Computed values

Compound, System, Theory, Remark, Result
"NO(ad) → N(ad) + O(ad) on PtSi(011) (Si termination, b < a < c)", -, harmonic transition-state theory on optB88-vdW//rev-vdW-DF2, the same calculation in rev-vdW-DF2 missed its lab check on barriers, log10 of the rate constant of the forward reaction in s⁻¹ at 200 °C 9.2; log10 of the rate constant of the forward reaction in s⁻¹ at 300 °C 9.9; log10 of the rate constant of the forward reaction in s⁻¹ at 400 °C 10.4
reaction Ru(C2H5)Cp(CO)2* → Ru(C2H5)Cp(CO)* + CO* on Ru(0001) precovered with 5.0 C2H5 per nm², cell cross-section 1.59 nm^2, harmonic transition-state theory on r²SCAN+rVV10//rev-vdW-DF2, "the same calculation in rev-vdW-DF2 missed its lab check on clean surfaces' barriers; the layer rearranges into a higher form than its reference, and a lower one may exist; the search may have missed a lower arrangement of the layer; may be too fast, as any rise to the separated fragments isn't counted", log10 of the rate constant of the forward reaction in s⁻¹ at 200 °C 6.5; log10 of the rate constant of the forward reaction in s⁻¹ at 300 °C 7.8; log10 of the rate constant of the forward reaction in s⁻¹ at 400 °C 8.6; log10 of the unblocked reaction probability per gas-surface encounter at 300 °C (no blocking by the layer) -0.1
reaction (EtCp)* → cyclo[C(CHCH3)CHCHCHCH]* + H* on Al/Co-terminated CoAl(110), -, harmonic transition-state theory on optB88-vdW//rev-vdW-DF2, the same calculation in rev-vdW-DF2 missed its lab check on barriers, "log10 of the rate constant of the forward reaction in s⁻¹ at 200 °C 10.2; log10 of the rate constant of the forward reaction in s⁻¹ at 300 °C 10.6; log10 of the rate constant of the forward reaction in s⁻¹ at 400 °C 10.8; log10 of the reverse rate constant in s⁻¹ at 300 °C, per site at unit coverages 6.7"
the reaction SiH4* + I* → SiH3* + HI* on Si-terminated TaSi2(10-12), -, harmonic transition-state theory on r²SCAN+rVV10//rev-vdW-DF2, "the same calculation in rev-vdW-DF2 missed its lab check on barriers; the surface itself rearranges; the barrier may be far too high, as the path may not begin at the reactant's lowest pose", "lg(kf/s⁻¹) at 200 °C, site-normalised, unit coverages -3.8; lg(kf/s⁻¹) at 300 °C, site-normalised, unit coverages -0.7; lg(kf/s⁻¹) at 400 °C, site-normalised, unit coverages 1.6"
surface decomposition of (CH3)3CNH* to (CH3)3CN* + H* on the Si termination of tetragonal-phase WSi2(112), -, harmonic transition-state theory on r²SCAN+rVV10//rev-vdW-DF2, the same calculation in rev-vdW-DF2 missed its lab check on barriers, "log10 of the rate constant of the forward reaction in s⁻¹ at 200 °C -2.1; log10 of the rate constant of the forward reaction in s⁻¹ at 300 °C 0.4; log10 of the rate constant of the forward reaction in s⁻¹ at 400 °C 2.2; log10 of the reverse rate constant in s⁻¹ at 300 °C, per site at unit coverages -0.8"
reaction Cu(hfac)(cod)* + H* → Cu(cod)* + Hhfac* on Al-terminated θ-CuAl2(001), "Hhfac: hexafluoroacetylacetone (enol), cod: 1,5-cyclooctadiene, hfac: hexafluoroacetylacetonate", harmonic transition-state theory on r²SCAN+rVV10//rev-vdW-DF2, "the same calculation in rev-vdW-DF2 missed its lab check on barriers; a bond is so stretched that an adsorbate may be little more than its pieces; the barrier may be far too high, as the path may not begin at the reactant's lowest pose; only an estimate, as no saddle converged", "lg(kf/s⁻¹) at 200 °C, site-normalised, unit coverages 7.1; lg(kf/s⁻¹) at 300 °C, site-normalised, unit coverages 8.0; lg(kf/s⁻¹) at 400 °C, site-normalised, unit coverages 8.7"
the reaction CH2CHCH* → CHCHCH* + H* on Si-terminated C54-TiSi2(111), -, harmonic transition-state theory on r²SCAN+rVV10//rev-vdW-DF2, the same calculation in rev-vdW-DF2 missed its lab check on barriers; the surface itself rearranges, "log10 of the rate constant of the forward reaction in s⁻¹ at 200 °C 5.4; log10 of the rate constant of the forward reaction in s⁻¹ at 300 °C 6.8; log10 of the rate constant of the forward reaction in s⁻¹ at 400 °C 7.7; log10 of the reverse rate constant in s⁻¹ at 300 °C, per site at unit coverages 5.8"
dissociation of adsorbed CH3CNCH3 into adsorbed CH3NCCH2 and H on the Al/Sc-terminated Al3Sc(111) surface, -, harmonic transition-state theory on r²SCAN+rVV10//rev-vdW-DF2, the same calculation in rev-vdW-DF2 missed its lab check on barriers, "log10 of the rate constant of the forward reaction in s⁻¹ at 200 °C 4.6; log10 of the rate constant of the forward reaction in s⁻¹ at 300 °C 6.0; log10 of the rate constant of the forward reaction in s⁻¹ at 400 °C 7.0; log10 of the reverse rate constant in s⁻¹ at 300 °C, per site at unit coverages 5.4"
elementary step Ti(CH3NCH2)* → Ti* + CH3NCH2* on the N/Ti-terminated TiN(100) slab, -, harmonic transition-state theory on r²SCAN+rVV10//rev-vdW-DF2, the same calculation in rev-vdW-DF2 missed its lab check on barriers, "log10 of the rate constant of the forward reaction in s⁻¹ at 200 °C -7.0; log10 of the rate constant of the forward reaction in s⁻¹ at 300 °C -3.6; log10 of the rate constant of the forward reaction in s⁻¹ at 400 °C -1.2; log10 of the reverse rate constant in s⁻¹ at 300 °C, per site at unit coverages 12.6"
elementary step AlCl3* + * → AlCl2* + Cl* on RuAl(100) with Al termination, -, harmonic transition-state theory on optB88-vdW//rev-vdW-DF2, the same calculation in rev-vdW-DF2 missed its lab check on barriers; no saddle was found on the path, "log10 of the rate constant of the forward reaction in s⁻¹ at 200 °C 8.1; log10 of the rate constant of the forward reaction in s⁻¹ at 300 °C 9.2; log10 of the rate constant of the forward reaction in s⁻¹ at 400 °C 10.0; log10 of the reverse rate constant in s⁻¹ at 300 °C, per site at unit coverages 12.2; base-10 logarithm of the reactive sticking coefficient at 300 °C 0.0"
CCHCHCCHC* → CHCCHCHC* + C* on Ir(111), -, harmonic transition-state theory on RPBE//rev-vdW-DF2, -, "log10 of the rate constant of the forward reaction in s⁻¹ at 200 °C -0.5; log10 of the rate constant of the forward reaction in s⁻¹ at 300 °C 1.9; log10 of the rate constant of the forward reaction in s⁻¹ at 400 °C 3.6; log10 of the reverse rate constant in s⁻¹ at 300 °C, per site at unit coverages 3.3"
the reaction CH3N(CH2)CH3* → CH3N(CH)CH3* + H* on Rh(111), -, harmonic transition-state theory on rev-vdW-DF2, this method missed its lab check on barriers, "log10 of the rate constant of the forward reaction in s⁻¹ at 200 °C 9.8; log10 of the rate constant of the forward reaction in s⁻¹ at 300 °C 10.4; log10 of the rate constant of the forward reaction in s⁻¹ at 400 °C 10.7; log10 of the reverse rate constant in s⁻¹ at 300 °C, per site at unit coverages 7.5"
reaction SiBr4* → SiBr3* + Br* on Si-terminated ZrSi2(021) (axes c < a < b), -, harmonic transition-state theory on rev-vdW-DF2, this method missed its lab check on barriers, "log10 of the rate constant of the forward reaction in s⁻¹ at 200 °C 12.2; log10 of the rate constant of the forward reaction in s⁻¹ at 300 °C 12.3; log10 of the rate constant of the forward reaction in s⁻¹ at 400 °C 12.4; log10 of the reverse rate constant in s⁻¹ at 300 °C, per site at unit coverages -4.5; base-10 logarithm of the reactive sticking coefficient at 300 °C -0.5"
elementary step CH2NH2* + * → CH2NH* + H* on CoSi2(111) with Si termination, -, harmonic transition-state theory on rev-vdW-DF2, this method missed its lab check on barriers, "log10 of the rate constant of the forward reaction in s⁻¹ at 200 °C 3.7; log10 of the rate constant of the forward reaction in s⁻¹ at 300 °C 5.3; log10 of the rate constant of the forward reaction in s⁻¹ at 400 °C 6.4; log10 of the reverse rate constant in s⁻¹ at 300 °C, per site at unit coverages 1.1"
MoCl4(ads) → MoCl3(ads) + Cl(ads) on Mo(110) at a NH precoverage of 7.1 nm⁻², cell cross-section 1.12 nm^2, harmonic transition-state theory on RPBE//rev-vdW-DF2, "the layer rearranges into a higher form than its reference, and a lower one may exist; it may split as it lands; the layer has a lower arrangement that the search missed; the barrier may be far too high, as the path may not begin at the reactant's lowest pose; the search may have missed a lower arrangement of the layer; may be too fast, as any rise to the separated fragments isn't counted", log10 of the rate constant of the forward reaction in s⁻¹ at 200 °C 6.3; log10 of the rate constant of the forward reaction in s⁻¹ at 300 °C 7.4; log10 of the rate constant of the forward reaction in s⁻¹ at 400 °C 8.2
decomposition AlClI3* → AlClI2* + I* over Al-terminated γ-TiAl(110), -, harmonic transition-state theory on r²SCAN+rVV10//rev-vdW-DF2, "the same calculation in rev-vdW-DF2 missed its lab check on barriers; a bond is so stretched that an adsorbate may be little more than its pieces; only an estimate, as no saddle converged; the slab's lower magnetic state isn't used", log10 of the rate constant of the forward reaction in s⁻¹ at 200 °C 12.1; log10 of the rate constant of the forward reaction in s⁻¹ at 300 °C 12.2; log10 of the rate constant of the forward reaction in s⁻¹ at 400 °C 12.2
dissociation step *CH3NH2 → *CH3 + *NH2 on the (111) facet of Ni, -, harmonic transition-state theory on rev-vdW-DF2, this method missed its lab check on barriers, "log10 of the rate constant of the forward reaction in s⁻¹ at 200 °C -5.1; log10 of the rate constant of the forward reaction in s⁻¹ at 300 °C -1.9; log10 of the rate constant of the forward reaction in s⁻¹ at 400 °C 0.3; log10 of the reverse rate constant in s⁻¹ at 300 °C, per site at unit coverages -3.1; base-10 logarithm of the reactive sticking coefficient at 300 °C -9.1"
reaction H2O* + O* → 2 OH* on Si-terminated IrSi(011) (axes b < a < c), -, harmonic transition-state theory on r²SCAN+rVV10//rev-vdW-DF2, the same calculation in rev-vdW-DF2 missed its lab check on barriers, "lg(kf/s⁻¹) at 200 °C, site-normalised, unit coverages 12.0; lg(kf/s⁻¹) at 300 °C, site-normalised, unit coverages 12.1; lg(kf/s⁻¹) at 400 °C, site-normalised, unit coverages 12.1; log10 of the reverse rate constant in s⁻¹ at 300 °C, per site at unit coverages -6.5"
C2H2* ⟶ CHC* + H* at the Ni-terminated (100) facet of δ-phase Ni2Si (lattice constants b < a < c), -, harmonic transition-state theory on RPBE//rev-vdW-DF2, -, "log10 of the rate constant of the forward reaction in s⁻¹ at 200 °C 2.8; log10 of the rate constant of the forward reaction in s⁻¹ at 300 °C 4.7; log10 of the rate constant of the forward reaction in s⁻¹ at 400 °C 6.0; log10 of the reverse rate constant in s⁻¹ at 300 °C, per site at unit coverages 6.6; base-10 logarithm of the reactive sticking coefficient at 300 °C -0.6"
the reaction Mo((CH3)3CNH)((CH3)3CN)(NH3)* → Mo((CH3)3CNH)((CH3)3CN)(NH2)* + H* on Mo/N-terminated β-Mo2N(001), -, harmonic transition-state theory on RPBE//rev-vdW-DF2, "the program warned about an electronic state; the barrier may be too low, as DFT didn't follow the whole path", "log10 of the rate constant of the forward reaction in s⁻¹ at 200 °C 4.9; log10 of the rate constant of the forward reaction in s⁻¹ at 300 °C 6.2; log10 of the rate constant of the forward reaction in s⁻¹ at 400 °C 7.1; log10 of the reverse rate constant in s⁻¹ at 300 °C, per site at unit coverages 3.6"
the reaction SiHBr* → SiBr* + H* on W(110), -, harmonic transition-state theory on r²SCAN+rVV10//rev-vdW-DF2, the same calculation in rev-vdW-DF2 missed its lab check on barriers, "log10 of the rate constant of the forward reaction in s⁻¹ at 200 °C 13.0; log10 of the rate constant of the forward reaction in s⁻¹ at 300 °C 13.1; log10 of the rate constant of the forward reaction in s⁻¹ at 400 °C 13.1; log10 of the reverse rate constant in s⁻¹ at 300 °C, per site at unit coverages 8.3"
CO* dissociation to C* and O* on Mo5Si3(110) terminated by Si, -, harmonic transition-state theory on RPBE//rev-vdW-DF2, the surface itself rearranges; a much lower path may exist, "log10 of the rate constant of the forward reaction in s⁻¹ at 200 °C -14.7; log10 of the rate constant of the forward reaction in s⁻¹ at 300 °C -10.1; log10 of the rate constant of the forward reaction in s⁻¹ at 400 °C -6.8; log10 of the reverse rate constant in s⁻¹ at 300 °C, per site at unit coverages -7.2; base-10 logarithm of the reactive sticking coefficient at 300 °C -15.6"
reaction Al(iPr-amd)Cl2* → Al(iPr-amd)Cl* + Cl* on Al/Ni-terminated NiAl(110), "iPr-amd: N,N'-diisopropylacetamidinate", harmonic transition-state theory on optB88-vdW//rev-vdW-DF2, the same calculation in rev-vdW-DF2 missed its lab check on barriers, "log10 of the rate constant of the forward reaction in s⁻¹ at 200 °C 11.8; log10 of the rate constant of the forward reaction in s⁻¹ at 300 °C 12.0; log10 of the rate constant of the forward reaction in s⁻¹ at 400 °C 12.2; log10 of the reverse rate constant in s⁻¹ at 300 °C, per site at unit coverages 10.8; base-10 logarithm of the reactive sticking coefficient at 300 °C 0.0"
the reaction Rh(acac)* → Rh(CH3C(O)CC(CH3)O)* + H* on Al/Rh-terminated RhAl(110), acac: acetylacetonate, harmonic transition-state theory on optB88-vdW//rev-vdW-DF2, the same calculation in rev-vdW-DF2 missed its lab check on barriers, "log10 of the rate constant of the forward reaction in s⁻¹ at 200 °C 6.0; log10 of the rate constant of the forward reaction in s⁻¹ at 300 °C 7.2; log10 of the rate constant of the forward reaction in s⁻¹ at 400 °C 8.1; log10 of the reverse rate constant in s⁻¹ at 300 °C, per site at unit coverages 7.2"